First-principles data

Ti8Al (I4/mmm); EAM (force field) (remark: without LO-TO splitting); maximum zone-center phonon frequency (no LO-TO splitting): 336 cm-1
tetragonal Ru₂CoNi₂Al₅ (#99); DFT-PBEsol (remark: without LO-TO splitting); maximum zone-center phonon frequency (no LO-TO splitting): 394 cm-1
trigonal Ni₃Cu₅In₄ (#164); PET-OMat-S (machine-learned potential) (remark: without LO-TO splitting); maximum zone-center phonon frequency (no LO-TO splitting): 201 cm-1
hexagonal Ti₄ZnGeC₂ (#187); DFT-PBEsol (remark: without LO-TO splitting); maximum zone-center phonon frequency (no LO-TO splitting): 655 cm-1
CrCuAl (P4/nmm); DFT-PBEsol (remark: without LO-TO splitting); maximum zone-center phonon frequency (no LO-TO splitting): 382 cm-1
tetragonal Th₂Pd₂In (#127); DFT-PBEsol (remark: without LO-TO splitting); maximum zone-center phonon frequency (no LO-TO splitting): 164 cm-1
rhombohedral Sc₄AgIn₂Ga (#166); DFT-PBEsol (remark: without LO-TO splitting); maximum zone-center phonon frequency (no LO-TO splitting): 219 cm-1
tetragonal MgZr₂As₂ (#127); DFT-PBEsol (remark: without LO-TO splitting); maximum zone-center phonon frequency (no LO-TO splitting): 255 cm-1
tetragonal V₂MoAu (#123); DFT-PBEsol (remark: without LO-TO splitting); maximum zone-center phonon frequency (no LO-TO splitting): 281 cm-1
NbMoN (P3m1); DFT-PBEsol (remark: without LO-TO splitting); maximum zone-center phonon frequency (no LO-TO splitting): 495 cm-1
orthorhombic Cd₄HgS₄Se (#44); DFT-PBEsol (remark: without LO-TO splitting); maximum zone-center phonon frequency (no LO-TO splitting): 281 cm-1
rhombohedral MgCd₄Te₅ (#160); MACE-MPA-0+D3(BJ) (machine-learned potential) (remark: without LO-TO splitting); maximum zone-center phonon frequency (no LO-TO splitting): 251 cm-1
tetragonal Hf₂CoN₂ (#139); PET-OMat-S (machine-learned potential) (remark: without LO-TO splitting); maximum zone-center phonon frequency (no LO-TO splitting): 607 cm-1
monoclinic Mg₅In₂Sn₂ (#12); DFT-PBEsol (remark: without LO-TO splitting); maximum zone-center phonon frequency (no LO-TO splitting): 243 cm-1
tetragonal CaPd₄Sn₂ (#140); DFT-PBEsol (remark: without LO-TO splitting); maximum zone-center phonon frequency (no LO-TO splitting): 225 cm-1
Ta5NbW6 (Immm); PET-MAD-S 1.6 (machine-learned potential) (remark: without LO-TO splitting); maximum zone-center phonon frequency (no LO-TO splitting): 198 cm-1
orthorhombic Mg₃ZrPt₂ (#26); PET-OMat-S (machine-learned potential) (remark: without LO-TO splitting); maximum zone-center phonon frequency (no LO-TO splitting): 301 cm-1
rhombohedral SrMg₂Zn₂In₂ (#166); PET-MAD-S 1.6 (machine-learned potential) (remark: without LO-TO splitting); maximum zone-center phonon frequency (no LO-TO splitting): 222 cm-1
La2AuGe (P4/mmm); DFT-PBEsol (remark: without LO-TO splitting); maximum zone-center phonon frequency (no LO-TO splitting): 149 cm-1
Ca2Au3Zn6 (P-62m); DFT-PBEsol (remark: without LO-TO splitting); maximum zone-center phonon frequency (no LO-TO splitting): 216 cm-1
Ir2CoAl4 (R-3m); DFT-PBEsol (remark: without LO-TO splitting); maximum zone-center phonon frequency (no LO-TO splitting): 368 cm-1
monoclinic Sc₆PAs₅ (#12); DFT-PBEsol (remark: without LO-TO splitting); maximum zone-center phonon frequency (no LO-TO splitting): 300 cm-1
tetragonal CaRhGa₃ (#107); DFT-PBEsol (remark: without LO-TO splitting); maximum zone-center phonon frequency (no LO-TO splitting): 249 cm-1
ScNbSi (I4/mmm); DFT-PBEsol (remark: without LO-TO splitting); maximum zone-center phonon frequency (no LO-TO splitting): 328 cm-1